Calculated properties

zinc blende Zn0.67Mg0.33O with Si on 4.17% of the cation sites and compensating vacancies on 4.17% of the cation sites, stress-free, one quasi-random Zn28Mg16Si2O48 cell / DFT (LDA) (remark: not checked against measurements) / ΔE vs. wurtzite (B4) 39.8 meV per formula unit
zinc-blende-type Al0.67Sc0.33N alloyed with Zn and Hf at cation fractions of 8.33% and 8.33%, respectively, stress-free, Al24Sc16Hf4Zn4N48 SQS supercell, one configuration / r2SCAN+rVV10 (remark: not checked against measurements) / ΔE vs. wurtzite (B4) 121.5 meV per formula unit
Mg-substituted ZnS in the zinc blende structure, with a Mg cation site fraction of 8.33%, stress-free, Zn44Mg4S48 SQS supercell, one configuration / HSE06 on r2SCAN+rVV10 geometries (remark: not checked against measurements) / ΔE vs. wurtzite (B4) -1.7 meV per formula unit
layered hexagonal (held flat) ZnS with Mg on 16.7% of the cation sites, stress-free, one quasi-random Zn40Mg8S48 cell / HSE06 on r2SCAN+rVV10 geometries (remark: not checked against measurements) / ΔE vs. wurtzite (B4) 291.9 meV per formula unit
zinc-blende-type AlN alloyed with Sr and Si at cation fractions of 12.5% and 12.5%, respectively, stress-free, Al36Sr6Si6N48 SQS supercell, one configuration / HSE06 on r2SCAN+rVV10 geometries (remark: not checked against measurements) / ΔE vs. wurtzite (B4) 32.6 meV per formula unit
Sb-doped rocksalt AlN with 8.33% of the cation sites substituted, stress-free, Al44Sb4N48 SQS supercell, one configuration / DFT (LDA) (remark: the same calculation in r2SCAN+rVV10 missed its lab check) / ΔE vs. wurtzite (B4) 327.6 meV per formula unit